DFT results

Compound & Space group & Functional & g(E$_F$) [per eV per atom] \\
\hline
Y6C2I7 & C2/m & r²SCAN+rVV10 & 0.26 \\
YNiSiN & P4/nmm & DFT-r2SCAN & 0.40 \\
InAgCu & Ima2, #46 & DFT-r2SCAN & 0.19 \\
SnAg$_2$Sc$_8$ & C2/m, #12 & DFT-r2SCAN & 0.62 \\
PtIrFeTa & Pmmm, #47 & DFT-r2SCAN & 0.33 \\
CrTa3Se6 & P6322 & DFT-r2SCAN & 0.29 \\
AlAuV & P4/nmm, #129 & DFT-r2SCAN & 0.48 \\
Ag$_7$SeF$_5$ & Cmcm, #63 & DFT-r2SCAN & 0.015 \\
Au$_2$Pd$_3$Mn$_2$ & C2/m, #12 & DFT-r2SCAN & 0.38 \\
Hf$_3$ScC$_2$Se$_2$ & P3m1, #156 & DFT-r2SCAN & 0.32 \\
Pd$_6$YGe$_4$ & P-6m2, #187 & DFT-r2SCAN & 0.38 \\
Al$_2$PtRhCo$_2$Mn$_2$ & P-4m2, #115 & DFT-r2SCAN & 0.31 \\